With transition-state theory on r²SCAN+rVV10, we obtain for the reaction [C2F3O2]* + Ru(EtCp)2 → EtCp* + [C2F3O2]Ru(EtCp)* (Ru(EtCp)2 = bis(ethylcyclopentadienyl)ruthenium) at a full inhibitor layer of CF3COOH (bound by CF3COOH → C2O2F3* + ½ H2; 6.3 per nm²), less one molecule per cell, on clean (0001) facet of Ru (1.57 nm² periodic slab, gas held at 10 Pa) (remark: not checked against measurements; from a constrained structure, not a true saddle; the final products' energy is unknown; with estimated vibrations) a log10 of the net rate per site in s⁻¹, ignoring competing reactions (150 °C) of -49.5, a log10 of the net rate per site in s⁻¹, ignoring competing reactions (250 °C) of -40.4 and a log10 of the net rate per site in s⁻¹, ignoring competing reactions (350 °C) of -34.1.
Calculations on the reaction C4H10O3P* + H* → BuPO3H2 at a full inhibitor layer of butylphosphonic acid (bound by BuPO3H2 + OH* → PC4H10O3* + H2O; 3.4 per nm²) on a-SiO2 slab with 4.1 surface OH per nm² (cell footprint 1.45 nm²) with transition-state theory on optB88-vdW//r²SCAN+rVV10 (remark: r2SCAN+rVV10 missed its lab check on layers' densities and losses; one patch of a glass that a learned potential made; other bonds change too; the loss may only thin the layer; the slab has a lower form) yield a log10 of the net rate per site in s⁻¹, ignoring competing reactions (150 °C) of -23.4, a log10 of the net rate per site in s⁻¹, ignoring competing reactions (250 °C) of -14.9, a log10 of the net rate per site in s⁻¹, ignoring competing reactions (350 °C) of -9.1 and a log10 of the net rate per site in s⁻¹, ignoring competing reactions (450 °C) of -5.0.
Calculations on the reaction Mo(cht)(CO)3 → Mo(cht)(CO)2* + CO (Mo(cht)(CO)3 = tricarbonyl(cycloheptatriene)molybdenum) on a-Ta2O5 slab with 4.7 surface OH per nm² (1.27 nm² periodic slab, gas held at 10 Pa) with transition-state theory on rev-vdW-DF2//r²SCAN+rVV10 (remark: this method missed its lab check on sticking probabilities; one patch of a glass that a learned potential made; other bonds change too; the slab has a lower form) yield a log10 of the net rate per site in s⁻¹, ignoring competing reactions (150 °C) of -8.9, a log10 of the net rate per site in s⁻¹, ignoring competing reactions (250 °C) of -7.7, a log10 of the net rate per site in s⁻¹, ignoring competing reactions (350 °C) of -6.9 and a log10 of the net rate per site in s⁻¹, ignoring competing reactions (450 °C) of -6.3.
With transition-state theory on r²SCAN+rVV10, we obtain for the reaction MoCl5 → MoCl4* + Cl* at a full inhibitor layer of (dimethylamino)trimethylsilane (bound by SiMe3(NMe2) → SiC5H14N* + ½ H2; 0.9 per nm²) on bare NiSi(010) slab cut from the Pnma cell with b as its shortest edge (1.13 nm² periodic slab, gas held at 10 Pa) (remark: not checked against measurements; an unconfirmed saddle; other bonds change too; the slab has a lower form; with estimated vibrations) a log10 of the net rate per site in s⁻¹, ignoring competing reactions (250 °C) of 4.1, a log10 of the net rate per site in s⁻¹, ignoring competing reactions (400 °C) of 4.1 and a log10 of the net rate per site in s⁻¹, ignoring competing reactions (550 °C) of 4.0.
With transition-state theory on rev-vdW-DF2//r²SCAN+rVV10, we obtain for the reaction [C2H5O]* + Ru(EtCp)2 → EtCp* + [C2H5O]Ru(EtCp) (Ru(EtCp)2 = bis(ethylcyclopentadienyl)ruthenium) at a full inhibitor layer of ethanol (bound by EtOH + OH* → C2H5O* + H2O; 5.6 per nm²), less one molecule per cell, on Cu2O(100) with 5.6 bridging OH per nm² (a model of copper's native oxide) (1.43 nm² cell, gas at 10 Pa) (remark: not checked against measurements; from a constrained structure, not a true saddle; the final products' energy is unknown; with estimated vibrations) a log10 of the net rate per site in s⁻¹, ignoring competing reactions (150 °C) of -51.1, a log10 of the net rate per site in s⁻¹, ignoring competing reactions (250 °C) of -41.4 and a log10 of the net rate per site in s⁻¹, ignoring competing reactions (350 °C) of -34.8.
With transition-state theory on rev-vdW-DF2//r²SCAN+rVV10, we obtain for the reaction MoCl5 → MoCl4* + Cl* at a full inhibitor layer of butanal (bound by butanal → C4H7O* + ½ H2; 5.6 per nm²) on bare TiN(100) (1.78 nm² cell, gas at 10 Pa) (remark: not checked against measurements; each molecule is taken to wait as the bound ion; from a constrained structure, not a true saddle; other bonds change too; the adsorbed precursor is ionized, so this holds only at about one per cell; the inhibitors move aside, over an unknown barrier; the product can fall back, so it assumes a further step that takes 1 s; the top may be a constrained point on the way into the layer; with estimated vibrations) a log10 of the net rate per site in s⁻¹, ignoring competing reactions (250 °C) of -11.0, a log10 of the net rate per site in s⁻¹, ignoring competing reactions (400 °C) of -11.9 and a log10 of the net rate per site in s⁻¹, ignoring competing reactions (550 °C) of -12.4.
With transition-state theory on HSE06-D3(BJ)//r²SCAN+rVV10, we obtain for the reaction Ru(tmm)(CO)3 → Ru(tmm)(CO)2* + CO (Ru(tmm)(CO)3 = tricarbonyl(trimethylenemethane)ruthenium) at a full inhibitor layer of (dimethylamino)trimethylsilane (bound by SiMe3(NMe2) + H* → SiC3H9* + C2H7N; 2.0 per nm²) on β-Si3N4(0001) with 6.0 OH and 6.0 NH per nm² (1.50 nm² cell, gas at 10 Pa) (remark: not checked against measurements; a higher saddle may lie on the way; an unconfirmed saddle; the slab has a lower form; with estimated vibrations) a log10 of the net rate per site in s⁻¹, ignoring competing reactions (150 °C) of -30.9, a log10 of the net rate per site in s⁻¹, ignoring competing reactions (250 °C) of -25.0 and a log10 of the net rate per site in s⁻¹, ignoring competing reactions (350 °C) of -21.0.
With transition-state theory on r²SCAN+rVV10, we obtain for the reaction O-H* + Hf(NEtMe)4 → O-Hf(NEtMe)3* + HNEtMe (Hf(NEtMe)4 = tetrakis(ethylmethylamido)hafnium) on wurtzite-type CoO(0001) surface with a bridging OH coverage of 5.7 nm⁻² (model of the native oxide of Co) (1.40 nm² periodic slab, gas held at 10 Pa) (remark: this method missed its lab check on sticking probabilities; includes a rearrangement of the surface) a log10 of the net rate per site in s⁻¹, ignoring competing reactions (150 °C) of 4.1, a log10 of the net rate per site in s⁻¹, ignoring competing reactions (250 °C) of 4.1, a log10 of the net rate per site in s⁻¹, ignoring competing reactions (350 °C) of 4.0 and a log10 of the net rate per site in s⁻¹, ignoring competing reactions (450 °C) of 4.0.